formula & symmetry & method & theoretical E_gap [eV] \\
\hline
U₂LaNa₃N₆ & C2/m & hybrid DFT (HSE06) & 2.26 \\
PaOBrCl & R3m & hybrid DFT (HSE06) & 2.09 \\
GaAgI₂Br₂ & P1 & hybrid DFT (HSE06) & 3.59 \\
ZrSc₈N₆ & R3̄ & hybrid DFT (HSE06) & 0.00 \\
NbInBa₄O₈ & Cmmm & hybrid DFT (HSE06) & 4.60 \\
YAg3F6 & R-3c & hybrid DFT (HSE06) & 3.48 \\
Cs3NaPb4 & Cmcm & DFT (r2SCAN) & 0.77 \\
C₆H₆CdN₁₀O₂S & P1̄ & hybrid DFT (HSE06) & 4.22 \\
PdGa12Al6 & R-3 & DFT (r2SCAN) & 0.00 \\
NiFe₃As₈ & P2/m & hybrid DFT (HSE06) & 0.00 \\
CoCa₂F₆ & P2₁/c & hybrid DFT (HSE06) & 5.06 \\
InMnKCl₄ & P2₁/m & hybrid DFT (HSE06) & 4.39 \\